Calculated properties

BBB* ⟶ B2* + B* dissociation on the mixed Ru/Si-terminated (110) facet of RuSi (CsCl type) by rev-vdW-DF2 (remark: not checked against measurements; the surface itself rearranges) → ΔE_rxn (species adsorbed separately) 0.53 eV
cubic boron arsenide, H at an interstitial site, q = -1 by hybrid DFT (HSE06) (remark: from a small supercell, whose images affect the defect strongly) → shortest H–B interatomic distance 1.20 Å, k_stretch(H–B) for the nearest B 16.4 eV/Å², H–B distance (2nd to 4th nearest B atoms) 2.19 Å, H–B stretching force constant for the 2nd to 4th nearest B atoms 0.3 eV/Å², H–As interatomic distance (3 closest As neighbours) 2.33 Å, H–As bond-stretching stiffness for each of the 3 As atoms closest to H 2.0 eV/Å²
dissociative ionization of gaseous CHCl₃ into CCl₃ + H⁺ + 2 e⁻ by electron impact by PBE0-D3(BJ)//ωB97X-D3(BJ) → reaction threshold energy from thermochemistry at 0 K 17.37 eV
MoI2 adsorbed on Mo(110) precovered with 10.7 N per nm², 1.12 nm² cell by rev-vdW-DF2 (remark: the surface itself rearranges; the layer has a lower arrangement that the search missed) → net atoms-in-molecules (AIM) charge of the adsorbate 0.86 e, work function shift upon adsorption -0.16 eV, ω_max of the adsorbate (harmonic) 308 cm-1
gaseous ZrCpH⁻, quartet, anion of: (cyclopentadienyl)hydridozirconium by r2SCAN-D4//ωB97X-D3(BJ) (remark: the doublet is spin-contaminated, so the true gap may differ much; a ground state's spin is unsure) → relative electronic energy of the doublet state (quartet = 0) 0.17 eV
gas-phase abstraction from SiCl(CH₃)₃ by SiH₃ to form Si(CH₃)₃ and SiH₃Cl by r2SCAN-D4//ωB97X-D3(BJ) (remark: the same calculation in ωB97M-V missed its lab check on activation energies) → Δ‡H at 298 K (doublet PES, referenced to separated reactants) 82.0 kJ mol⁻¹
gas-phase reaction Hf(nPr)4 → HfH(nPr)3 + propene by transition-state theory on CCSD(T)//PBE0-D3(BJ) (remark: not checked against measurements; the saddle lies below the separated products) → decadic logarithm of k∞ in s⁻¹ at a temperature of 200 °C 0.1, decadic logarithm of k∞ in s⁻¹ at a temperature of 300 °C 2.3, decadic logarithm of k∞ in s⁻¹ at a temperature of 400 °C 3.9
the reactant complex of the gas-phase protolysis GaF3 + N2H4 → Ga(NH2NH)F2 + HF, singlet by ωB97X-D3(BJ) → entropy change from the isolated reactants at 298 K and 1 bar -144.5 J/(mol K), sum of Hirshfeld atomic charges Σq over the fragment from reactant 1 -0.34 e
indium gallium zinc oxide (ZnInGaO₄) (R3m, rhombohedral), substitutional Si impurity at the Zn site, orientationally averaged, ordered configuration, 1×10²⁰ cm⁻³ defects in the +2 charge state, without scattering by free carriers by HSE06 (partly with r2SCAN force constants) + T-matrix and Boltzmann transport (remark: the same calculation in r2SCAN missed its lab check on dopants that give free carriers; the real, disordered material conducts heat much less well) → κ_L (300 K, defect mass perturbation only) 24.3 W/mK
SiO₂(101) in the α-cristobalite phase functionalized with Si-H groups at 4.9 nm⁻², reaction SiMe3(NMe2) → SiMe3* + NMe2* (opening one of the surface's Si-O bonds; SiMe3(NMe2) = (dimethylamino)trimethylsilane), A = 1.63 nm² per cell by HSE06-D3(BJ)//r2SCAN+rVV10 (remark: not checked against measurements) → ΔE_r for forming the adsorbed products from the non-interacting reactants 0.72 eV
germanium (Ge), substitutional Ru, uncharged by r2SCAN + T-matrix and Boltzmann transport (remark: this method missed its lab check) → n_defect for a 10% reduction in κ_L at 300 K 4.1e+19 cm^-3, n_defect for a 50% reduction in κ_L at 300 K 8.3e+20 cm^-3
otherwise clean Si(001)-2×1, reaction GeH3* → GeH2* + H* (decomposition of an adsorbed fragment; the group's H moves to a surface Si atom that is three or more bonds from its site, and its Ge atom bonds to a surface Si atom that is two bonds from its site) at the two atoms of one dimer (Si-GeH3 and Ge-H), 2.36 nm² cell by HSE06-D3(BJ)//r2SCAN+rVV10 (remark: not checked against measurements; a bare dimer is flat rather than buckled in some state) → reaction energy to the product at the most stable site found -0.97 eV
the aqueous cleavage of the Si-Si bond of Si(SiH3)(SnH3)(OH)-SiH3 (a cluster model of SiGeSn) by HF2⁻, 3 further explicit waters, etchant at 1 mol/L, associative path by ωB97M-V/SMD//B3LYP-D4 (remark: this method missed its lab check; B3LYP-D4 and ωB97M-V disagree, so the saddle may be misplaced) → Gibbs free energy barrier at 25 °C (largest rise from the reactants or any preceding minimum) 84.8 kJ mol⁻¹, log10 k (Eyring, per bond, k in s⁻¹, 25 °C, 1 M etchant) -2.1, common logarithm of the per-bond second-order rate constant k_2 in L mol⁻¹ s⁻¹ (Eyring theory, 25 °C, infinite dilution) -2.1
(2×1) reconstruction of clean Si(001), band of the antisymmetric Si-Cl stretch of Cl bonded to Si (one mode per cell) at the reacting site after the step SiCl2(g) → SiCl2* (at the two atoms of one dimer (bare Si and bare Si)), in-plane cell area of 2.4 nm² by DFT (PBEsol) (remark: not checked against measurements; the product may have lower forms) → I_IR per cell (E ⊥ surface) 0.0 km/mol
AlI₂ on the mixed aluminum/scandium-terminated Al₃Sc (111) surface by RPBE//rev-vdW-DF2 (remark: the same calculation in rev-vdW-DF2 missed its lab check) → formation energy with Al(s), HI(g) and H₂(g) as reference states -2.56 eV
m-hafnium oxide, complex of F at an interstitial site and H at an interstitial site, spin magnetic moments of 1 and 0 μB in charge states +1 and 0, respectively by DD-r2SCAN → (+/0) level relative to the valence band maximum 1.43 eV, donor ionization energy (+/0) 5.15 eV
β-silicon nitride (P6₃/m, hexagonal), Si-on-N antisite, C1 defect of charge +2, with weakly broken C3 symmetry by DFT (r2SCAN) → Si–N bond length at the defect 1.891 Å, total spin moment m_spin 1 μB
conversion of [MoO₂F₂(H₂O)₂] to [MoOF₃(OH)(H₂O)] in water with uptake of HF and release of H₂O by PBE0-D3(BJ)/SMD//B3LYP-D4 with 12 explicit outer waters (remark: not checked against measurements, and ωB97M-V/SMD's mean absolute error on binding constants is 1.8 log units; a species often fell apart among outer waters) → base-10 logarithm of the equilibrium constant at 25 °C -7.6
aqueous cleavage of the Ge-H bond of GeH(GeH3)2-H (a cluster model of germanium) by water (helped by H3PO4), with 3 extra water molecules treated explicitly, 1 mol L⁻¹ etchant, direct pathway involving no adduct by ωB97M-V/SMD//B3LYP-D4 (remark: this method missed its lab check; ωB97M-V's barriers for Ge and SiGe are far above those from measured etch rates) → Gibbs free energy barrier at 25 °C (largest rise from the reactants or any preceding minimum) 157.6 kJ mol⁻¹, log10 k (Eyring, per bond, k in s⁻¹, 25 °C, 1 M etchant) -14.8, common logarithm of the per-bond second-order rate constant k_2 in L mol⁻¹ s⁻¹ (Eyring theory, 25 °C, infinite dilution) -14.8
atomic N adsorbed on fluorinated β-Ga2O3(010), with 2.9 terminal F and 8.7 bridging F per nm², adsorbate loading of 0.73 per nm² by r2SCAN+rVV10 (remark: the surface is metastable, as it has a lower form; a bond of the surface opens) → net QTAIM charge of the adsorbate -0.36 e, vacuum level shift ΔE_vac due to adsorption 0.50 eV, absolute Hirshfeld spin moment of the adsorbate 0.68 μB
the gas-phase dissociation Si(NH2)(OMe)⁻ → Si(NH2) + OCH3⁻ by ωB97M-V//ωB97X-D3(BJ) (remark: not checked against measurements; more diffuse functions might bind the anion more; the ion is at best metastable) → dissociation energy at 0 K 2.55 eV
bare Ru(0001), reaction Ru(tmm)(CO)3 → Ru(tmm)(CO)3* (between the inhibitors; Ru(tmm)(CO)3 = tricarbonyl(trimethylenemethane)ruthenium) at a full inhibitor layer of 1,2,4-triazole (bound by triazole → C2H3N3*; 3.8 per nm²), less one molecule per cell,, 1.57 nm² cell, gas at 10 Pa by transition-state theory on optB88-vdW//r2SCAN+rVV10 (remark: not checked against measurements; from a constrained structure, not a true saddle; the inhibitors move aside, over an unknown barrier; the top may be a constrained point on the way into the layer; with estimated vibrations) → log10 of the site-normalised net rate (s⁻¹) at 150 °C, parallel reactions not considered 3.8, log10 of the site-normalised net rate (s⁻¹) at 250 °C, parallel reactions not considered 3.1, log10 of the site-normalised net rate (s⁻¹) at 350 °C, parallel reactions not considered 2.4
a-In–Ga–Zn–O with cation ratio In:Ga:Zn = 4:2:3, Zn atom (bonded to 4 O and 1 H; to 4 O without the defect; 1.82 Å from the defect) at interstitial H (charge -1; as H on metal; nearest metals In at 1.8 Å, Zn at 1.8 Å, Ga at 2.8 Å, In at 2.9 Å and Zn at 3.0 Å) by LAK on r2SCAN geometries (remark: such values missed their lab check; a learned potential made the glass; usually not the lowest form at this charge) → QCC C_Q for Zn-67 21.3 MHz
diamond (carbon), substitutional Ce, uncharged by DFT (r2SCAN) → Ce displacement from the ideal lattice site 0.00 Å